formula, symmetry, functional, result, measured
Na2(NO2)(NO3), "P1, #1", HSE06 hybrid DFT, theoretical least direct gap 4.56 eV, -
cubic CsHgCl3, "Pm-3m, #221", r2SCAN meta-GGA, energy of formation -1.43 eV/atom, -
La2In2Bi, "P63/mmc, #194", r2SCAN+rVV10, net moment 0.00 μB/atom, -
Ti3O5, C2/m, r2SCAN meta-GGA, energy of formation -3.23 eV/atom, "formation enthalpy = -2461 kJ/mol, or -3.188 eV/atom"
MgCu2Al, P3m1, r2SCAN meta-GGA, energy of formation -0.22 eV/atom, -
La2TeI2, "R-3m, #166", r2SCAN+rVV10, volume 38.6 Å³/atom, -
LiGeBr3, "R3c, #161", r2SCAN+rVV10, "hole mass in the heaviest direction 0.82 mₑ; holes' distance to the next band at their edge 0.86 eV; electrons' least distance to the next band, among the states near their edge 0.00 eV; holes' least distance to the next band, among the states near their edge 0.67 eV; distance from the electrons' edge to the other spin's 0.00 eV; distance from the holes' edge to the other spin's 0.00 eV", -
Cu2Al3, P-3m1, "r2SCAN, for the best-conducting or the mean polarisation", energy of the lowest plasmon for the best-conducting or the mean polarisation 16.37 eV, -
PdPtCuGa, "P4/nmm, #129", r2SCAN meta-GGA, net moment 0.00 μB/atom, -
ScRh2H3, Imm2, r2SCAN meta-GGA, energy of formation -0.43 eV/atom, -
Ba2NH, "P-3m1, #164", G0W0 with spin-orbit coupling, theoretical band gap 2.56 eV, -
CaPdAu, "Pnma, #62", r2SCAN meta-GGA, energy of formation -0.69 eV/atom, -
Rb2Sn2S5, "Cmcm, #63", r2SCAN+rVV10, volume 33.0 Å³/atom, -
YCdIn2, P4/mmm, DFT (PBE), volume 24.5 Å³/atom, -
TlNbOF4, "Ama2, #40", r2SCAN+rVV10, volume 15.7 Å³/atom, -
RbNaTiO3, "C2/c, #15", DD-r2SCANH with spin-orbit coupling, theoretical band gap 7.00 eV, -